First-principles data

When a Ga atom (bonded to 5 O; 3.76 Å from the defect) at an O vacancy holding one H (charge +1; as H on metal; the missing O was bonded to 1 Ga and 3 Zn; nearest metals Ga at 1.9 Å, Zn at 2.1 Å, Zn at 2.7 Å, Zn at 3.3 Å and Zn at 3.4 Å) in InGaZnO4 in a low-density amorphous state at 5.53 g/cm³ is calculated with r²SCAN (remark: such values missed their lab check; a learned potential made the glass), the C_Q(⁷¹Ga) is -11.0 MHz and the electric field gradient asymmetry parameter is 0.38. When a Ga atom (bonded to 6 O; to 5 O without the defect; 3.87 Å from the defect) at an O vacancy holding one H (charge -1; as H on metal; the missing O was bonded to 1 In and 2 Ga; nearest metals Ga at 1.7 Å, In at 1.8 Å, Ga at 2.3 Å, Ga at 3.2 Å and Ga at 3.3 Å) in In-Ga-Zn oxide (amorphous, 1:4:1 metal atomic ratio) is calculated with r²SCAN (remark: such values missed their lab check; a learned potential made the glass; metals trap two of the electrons, and in HSE06 such forms are almost never as stable as charge +1; the sign means little, as η is near 1), the C_Q(⁷¹Ga) is -12.9 MHz and the electric field gradient asymmetry parameter is 0.93. When a Ga atom (neighbours O at 1.81, 1.86 and 1.97 Å; H at 1.56 Å; nearest metal Zn at 2.87 Å; 1.56 Å from the defect) at an O vacancy holding two H (charge 0; as two H on metals; the missing O was bonded to 2 Ga and 1 Zn; nearest metals Ga at 1.9 Å, Zn at 1.9 Å, Ga at 2.2 Å, Ga at 2.8 Å and In at 3.6 Å) in In-Ga-Zn oxide (amorphous, 2:1:1 metal atomic ratio) is calculated with HSE06 on r2SCAN geometries (remark: such values missed their lab check; a learned potential made the glass; includes a lasting rearrangement of the glass), the C_Q(⁷¹Ga) is 32.8 MHz and the electric field gradient asymmetry parameter is 0.73. When a Ga atom (bonded to 4 O; 3.69 Å from the defect) at interstitial H (charge +1; as a hydroxyl; nearest metals Ga at 2.3 Å, Ga at 2.6 Å, Ga at 2.6 Å, Ga at 2.7 Å and Ga at 2.9 Å) in amorphous indium-gallium oxide (1:5 In:Ga) is calculated with HSE06 on r2SCAN geometries (remark: such values missed their lab check; a learned potential made the glass; the sign means little, as η is near 1), the C_Q(⁷¹Ga) is -13.6 MHz. We ran HSE06 on r2SCAN geometries on a Ga atom (bonded to 4 O; 2.85 Å from the defect) at an O vacancy (charge 0; the missing O was bonded to 3 Ga; nearest metals Ga at 1.5 Å, Ga at 1.7 Å, Ga at 2.0 Å, Ga at 2.8 Å and Ga at 3.1 Å) in Ga2O3 with an amorphous structure (remark: such values missed their lab check; a learned potential made the glass) and found that its C_Q(⁷¹Ga) is 24.6 MHz. When a Ga atom (bonded to 4 O at 1.80 to 2.01 Å) in amorphous In-Ga-Zn oxide (In:Ga:Zn = 1:3:2) (defect-free, quenched sample 4) is calculated with LAK on r2SCAN geometries (remark: such values missed their lab check; a learned potential made the glass), the C_Q(⁷¹Ga) is 29.4 MHz. When a Ga atom (bonded to 4 O; 3.42 Å from the defect) at interstitial H (charge -1; as H on metal; nearest metals Zn at 1.7 Å, Zn at 1.8 Å, Zn at 2.7 Å, Zn at 3.1 Å and Zn at 3.2 Å) in amorphous In-Ga-Zn oxide (In:Ga:Zn = 5:1:6) is calculated with r²SCAN (remark: such values missed their lab check; a learned potential made the glass; usually not the lowest form at this charge), the C_Q(⁷¹Ga) is -10.3 MHz and the electric field gradient asymmetry parameter is 0.10. When a Ga atom (bonded to 6 O; to 5 O without the defect; 3.72 Å from the defect) at an O vacancy holding one H (charge +1; as H on metal; the missing O was bonded to 1 In and 2 Ga; nearest metals Ga at 1.7 Å, In at 2.0 Å, Ga at 2.8 Å, Ga at 2.9 Å and Ga at 3.3 Å) in amorphous In-Ga-Zn oxide (In:Ga:Zn = 2:3:1) is calculated with LAK on r2SCAN geometries (remark: such values missed their lab check; a learned potential made the glass), the C_Q(⁷¹Ga) is -15.7 MHz.